Calculated properties

compound & space group & theory & computed energy gap [eV] \\
\hline
Cs2Sc(HPO3)2F & P-3m1 & hybrid DFT (HSE06) & 6.60 \\